{"formula": "homogeneous gas-phase protolytic reaction between In(NH2)2Cl and NH3 producing In(NH2)3 and HCl", "xc": "ωB97X-D3(BJ)", "reaction entropy at 298 K and 1 bar [J/(mol K)]": -7.8, "zero-point contribution to the reaction enthalpy [kJ/mol]": -11.1}
{"formula": "O vacancy near the interface between monoclinic HfO2(001) and amorphous SiO2, HfO2 on top", "case": "2.2 Å into the amorphous SiO2 from interface 1, total charge 0, reaction: among the atoms of Si-Si + HCl, a step that breaks Si-Si and Cl-H and forms Hf-Cl, Hf-O, Si-Cl, Si-O and Si-H", "xc": "r2SCAN+rVV10", "remark": "one path at one site in one model; not checked against measurements", "reaction energy (final less initial state) [eV]": -2.22}
{"formula": "clean (111)B surface of GaAs with 2×2 reconstruction", "case": "reaction SiH4(g) → SiH3* + H* (dissociative adsorption) at two atoms of one trimer (bare As and bare As), lateral cell area of 1.66 nm²", "xc": "rev-vdW-DF2//r2SCAN+rVV10", "remark": "not checked against measurements", "adsorption energy before reaction (negative if bound) [eV]": -0.24}
{"formula": "Cl + Hf(CH3O)4 → HCl + Hf(CH3O)3(HCHO) (abstraction, gas phase)", "xc": "ωB97X-D3(BJ)", "reaction entropy at 298 K and 1 bar [J/(mol K)]": 59.1, "zero-point contribution to the reaction enthalpy [kJ/mol]": -20.6}
{"formula": "diamond (space group Fd-3m) doped with 0.781 at.% substitutional tin on carbon sites (1.4×10²¹ atoms/cm³)", "case": "neutral dopants arranged periodically, fixed undoped r2SCAN cell, without spin-orbit interaction", "xc": "r2SCAN", "remark": "not checked against measurements", "shift on doping of the lowest level into which the valence band edge splits [eV]": -0.569, "spectral weight of the lowest level into which the valence band edge splits [%]": 38, "shift on doping of the second-lowest level into which the valence band edge splits [eV]": 0.415, "spectral weight of the second-lowest level into which the valence band edge splits [%]": 59}
{"formula": "amorphous mixed oxide of indium, gallium and zinc in the atomic proportions 10:1:1", "case": "Zn atom (neighbours O at 1.81, 1.88 and 1.98 Å; nearest metal In at 2.94 Å; 2.48 Å from the defect) at an O vacancy (charge +2; the missing O was bonded to 2 In and 1 Zn; nearest metals In at 2.4 Å, Zn at 2.5 Å, In at 2.6 Å, In at 3.3 Å and In at 3.6 Å)", "xc": "r2SCAN", "remark": "not checked against measurements; a learned potential made the glass; the structure isn't a minimum in HSE06; includes a lasting rearrangement of the glass; without the cell's charged background, about 0.2 eV higher per unit of positive charge; with the core hole its sign may differ", "initial-state Zn 1s binding-energy shift (relative to its element's mean in the defect-free film) [eV]": 0.85, "initial-state Zn 1s binding-energy shift (relative to the same atom without the defect) [eV]": 1.21}
{"formula": "adsorbate-free Ta (110) facet", "case": "surface Ta atom (bonded to H and 10 Ta, and to Si of the adsorbate; 0.1 Å above the adsorbate-free surface's top heavy atom; Ta-Ta 2.75 to 3.60 Å, Ta-adsorbate Si 2.50 Å) beside reacted SiH3(NiPr2) (split into C6H14NSi (on Ta) and 3 × H (on Ta)), surface coverage 0.81 nm⁻²", "xc": "RPBE ΔSCF on r2SCAN+rVV10 geometries", "remark": "its lab check passed, but had no case like this; other products may be lower", "core-level Ta 4f7/2 binding energy (from the Fermi level, calibrated to one measured line) [eV]": 21.82, "core-level Ta 4f7/2 binding-energy shift (relative to the substrate's own line) [eV]": 0.26}
{"formula": "Al4Sb3As", "sg": "P-43m, cubic", "case": "titanium dopant on an aluminum site, ordered alloy", "xc": "HSE06", "remark": "this method missed its lab check", "highest stable charge [e]": 1, "lowest stable charge [e]": -1}
{"formula": "[SbBr(OH)2(H2O)] species in an aqueous medium", "case": "singlet seesaw complex", "xc": "ωB97M-V/SMD//B3LYP-D4 with no outer waters", "HOMO energy [eV]": -9.561, "LUMO energy (may be a diffuse state) [eV]": 0.601, "continuum solvation energy [kJ/mol]": -95.3, "dipole moment [D]": 6.96}
{"formula": "InAl3As4", "sg": "P-43m, cubic", "case": "germanium dopant on an arsenic site, ordered alloy", "xc": "DD-RSH-CAM", "remark": "not converged with the cell's size; a charge may not be stable; this method missed its lab check", "transition level above valence band (+1/0) [eV]": 0.09, "transition level below conduction band (+1/0) [eV]": 2.17}
{"formula": "cubic zinc-blende AlN with 4.17% of the cations substituted by B and 4.17% by Gd", "case": "no applied stress, one SQS realization with cell contents Al44B2Gd2N48", "xc": "r2SCAN", "remark": "not checked against measurements", "energy relative to the wurtzite phase [meV per formula unit]": 54.1}
{"formula": "A-lanthana", "case": "iron dopant on a lanthanum site, charge 0, spin 5/2, about C3v symmetry, nucleus: La with 7 O at 2.37 to 2.77 Å, 3.93 Å from the atom with the most spin, mean of 6 alike", "xc": "DD-PBE0 on HSE06 geometries", "net spin on the atom (in its Voronoi cell) [electrons]": 0.005}